[PBE0-D3(BJ)] gas-phase reaction Al(acac)I2 → Al(CH3)I2 + CH3C(O)CHCO, acac: acetylacetonate (remark: a bond opens before this saddle, over an unknown barrier): absolute value of the TS imaginary frequency = 321 cm-1, C···C distance in the TS, breaking bond = 2.162 Å, transition-state Al–O bond length for the bond being broken = 1.803 Å, r(Al···C) of the newly forming bond in the transition structure = 2.051 Å
[HSE] 4H-silicon carbide [P6_3mc], C–F complex (C_Si–F_C), global-minimum configuration found for each charge state (remark: a charge isn't stable at this strain; not checked against measurements): formation enthalpy change of the defect in charge state +1 with -2% equibiaxial strain in the (001) plane, Fermi energy at the valence-band edge = -42 meV
[transition-state theory on r2SCAN+rVV10] bare Ru(0001), reaction TiCl4 → TiCl3* + Cl*, 1.01 nm² cell, gas at 10 Pa (remark: this method missed its lab check on sticking probabilities; a higher saddle may lie on the way; other bonds change too; the product can fall back, so it assumes a further step that takes 1 s): log10 of the net turnover frequency in s⁻¹ at 150 °C, neglecting competing reactions = 0.8, log10 of the net turnover frequency in s⁻¹ at 250 °C, neglecting competing reactions = 0.8, log10 of the net turnover frequency in s⁻¹ at 350 °C, neglecting competing reactions = 0.8, log10 of the net turnover frequency in s⁻¹ at 450 °C, neglecting competing reactions = 0.7
[a collision-limit estimate on r2SCAN-D4//PBE0-D3(BJ)] gas-phase reaction Zr(nPr)(OMe)3 → Zr(OMe)3 + nPr (remark: not checked against measurements): log10 of the upper limit to the high-pressure-limit rate constant (s⁻¹) at 200 °C = -7.8, log10 of the upper limit to the high-pressure-limit rate constant (s⁻¹) at 300 °C = -2.9, log10 of the upper limit to the high-pressure-limit rate constant (s⁻¹) at 400 °C = 0.6
[PBE0-D3(BJ)] gaseous Ti(OMe)4(NCMe), NCMe: acetonitrile: molecular dipole = 1.92 D, HOMO eigenvalue = -7.62 eV, calculated HOMO–LUMO gap = 6.85 eV, zero point energy = 559.4 kJ mol⁻¹, entropy at 298 K and standard pressure = 633 J/(mol K), strongest infrared absorption peak, harmonic wavenumber = 1190 cm-1
[r2SCAN+rVV10] amorphous SiCN:H with a hydrogen content of 21 at.% (simulation cell Si46N32C26H28), reaction Si-C + H2O → Si-OH + H-C of one molecule with one Si-C bond, at one 1.91 Å bond picked for a low product, with the attacked Si bonded to 2 N and 2 C, and the leaving C to 1 H and 3 Si at angles of 84°, 114° and 122° to the bond, with the molecule beside it, before it reacts (remark: the glass is a bond-switching model): distance between the attacked Si and the leaving C = 1.91 Å, Si(attacked)–O(molecule) distance = 6.00 Å, interatomic distance between the reacting molecule's O and the migrating H = 0.97 Å, distance of the transferred hydrogen atom from the leaving carbon atom = 5.01 Å
[ωB97M-V//r2SCAN+rVV10] amorphous Si3N4 with 4.3 NH2 and 4.3 NH per nm², bis(cyclopentadienyl)ruthenium adsorbed on a full inhibitor layer of acetylacetone (enol) (bound by Hacac + NH2* → C5H7O2* + NH3; 3.4 per nm²), 1.16 nm² cell (remark: not checked against measurements; one patch of a glass that a learned potential made; the slab has a lower form): E_ads of the molecule (negative = bound) = -0.72 eV
[ωB97M-V with measured sublimation enthalpies and rev-vdW-DF2's formation energy of the solid] the reaction Ni(iPr-dad)2(g) + Al(C2H5)3(g) → NiAl(s) + 4 CH3CCH(g) + 3 C2H4(g) + 4 HCN(g) + 15/2 H2(g), iPr-dad: 1,4-diisopropyl-1,4-diazabutadiene (remark: this method missed its lab check): 298 K reaction enthalpy = 14.70 eV
[ωB97M-V//ωB97X-D3(BJ)] electron-attachment-induced fragmentation of vapor-phase HfCl2Br2 into HfClBr2⁻ and neutral Cl (remark: not checked against measurements): minimum energy thermochemically required for the reaction at 0 K = 3.84 eV
[scalar-relativistic ωB97M-V] free pair of neutral scandium and selenium atoms, lowest-energy state found, classical scattering from the repulsive branch, as a function of c.m. collision energy (remark: not checked against measurements): diffusion cross-section Q⁽¹⁾ at E = 100 eV = 3.99 Å², diffusion cross-section Q⁽¹⁾ at E = 300 eV = 2.38 Å², diffusion cross-section Q⁽¹⁾ at E = 1000 eV = 1.17 Å², diffusion cross-section Q⁽¹⁾ at E = 3000 eV = 0.578 Å²
[PBEsol on r2SCAN geometries] RuTi [Pm-3m], dissolved W, rich limits set by the pure elements or spontaneous vacancies, ignoring other compounds (remark: the same calculation in r2SCAN missed its lab check; this route is in doubt): Ru-rich equilibrium activation enthalpy of diffusion via V_Ru, with its most stable site as the zero of energy = 8.05 eV, activation energy for Ru-vacancy-mediated diffusion at equilibrium under Ti-rich conditions, referenced to the most stable site = 5.49 eV
[DFT-LDA] LaScO3 with the perovskite structure, (111) layer, -2% equibiaxial strain, P21/c monodomain, pc axes a ≤ b ≤ c, constant-strain conditions at 0 K (remark: not checked against measurements): mean zero-frequency dielectric permittivity ε(0) = 27.4, static ε_r perpendicular to the film surface = 28.0, static k-value in the a direction = 27.3, static dielectric constant along b = 27.4, static relative permittivity along the c axis = 27.4
[harmonic transition-state theory on rev-vdW-DF2] step in which adsorbed Al(CH3)2Cl and adsorbed RuCl4 react to give adsorbed Al(CH3)2Cl2 and adsorbed RuCl3 on Al-terminated RuAl(100) (remark: this method missed its lab check on barriers; close to its periodic image, so may depend on the cell's size; further bonds break past the saddle): log10 of the forward rate constant in s⁻¹ at 200 °C, per site at unit coverages = 3.9, log10 of the forward rate constant in s⁻¹ at 300 °C, per site at unit coverages = 5.4, log10 of the forward rate constant in s⁻¹ at 400 °C, per site at unit coverages = 6.3
[r2SCAN+rVV10] hydroxylated hexagonal La2O3(0001) surface at a coverage of 10.0 OH nm⁻², Hf atom (in C6H16HfN2; bonded to 2 N, and to 3 O of the surface) of the adsorbed product of the step O-H* + O-Hf(NEtMe)3* → (O)2Hf(NEtMe)2* + HNEtMe (earlier: Hf(NEtMe)4 binds at O-H and loses NEtMe as HNEtMe), adsorbed at an areal density of 0.83/nm² (remark: one of several forms of this termination; the surface is metastable, as it has a lower form; the product may have lower forms): min. Hf-N bond distance = 2.11 Å, largest bonded Hf–N distance = 2.17 Å, shortest adsorbate–surface Hf–O distance = 1.93 Å, d_max(Hf–O) to the surface = 2.23 Å, height above the topmost non-hydrogen atom of the adsorbate-free surface = 1.0 Å
[r2SCAN+rVV10] Pt(100) substrate with a pseudomorphic Ti coating, 2 ML coverage: work function Φ = 4.21 eV, shortest bond from the contact layer to a substrate Pt atom = 2.73 Å, absolute value of the Hirshfeld-projected spin moment per atom, top layer = 0.92 μB, top-layer ε_d relative to E_F = 1.38 eV
[r²SCAN] an In dangling bond (backed by two As and two O) near the interface of Al2O3 on In-terminated InAs(001), 1.0 Å into the InAs from interface 1, the upper cation-terminated (001) face of InAs against Al2O3, total charge 0, reaction: In• + H2 → In-H + H (remark: one path at one site in one model; the released atom ends up bonded, not free; may include a change elsewhere in the stack; a carrier stays in the bands, so the reacting atoms have another charge; only H's modes are counted; not checked against measurements): ΔZPE of the forward barrier for H = -0.123 eV, zero-point energy contribution to the forward reaction barrier for deuterium = -0.087 eV, ZPE(transition state) − ZPE(final state) for hydrogen = -0.118 eV, ΔE_ZPE,rev (D) = -0.084 eV, zero-point energy of the products minus that of the reactants, with hydrogen = -0.005 eV, difference in zero-point energy between products and reactants, with deuterium = -0.003 eV